- YN(100)/ScN(100) heterojunction: r2SCAN+rVV10 with HSE06 band edges valence band offset ΔE<sub>v</sub> (positive if lower in ScN) -0.223 eV, conduction band offset ΔE<sub>c</sub> (positive if lower in ScN) -0.0812 eV
- Ta<sub>3</sub>W<sub>2</sub>SiB<sub>2</sub>(102) (space group I4cm): r²SCAN surface energy γ 3.2 J/m2
- hexagonal CdS(0001)B/Bi<sub>2</sub>Se<sub>3</sub>(0001) heterojunction, fit 2: r2SCAN+rVV10 with HSE06 band edges valence band offset ΔE<sub>v</sub> (positive if lower in Bi<sub>2</sub>Se<sub>3</sub>) 0.258 eV, conduction band offset ΔE<sub>c</sub> (positive if lower in Bi<sub>2</sub>Se<sub>3</sub>) 2.23 eV
- ordered Ba<sub>1.75</sub>Sr<sub>0.25</sub>PbTiO<sub>6</sub> (space group P-43m): HSE06 calculated E<sub>g</sub> (with SOC) 3.03 eV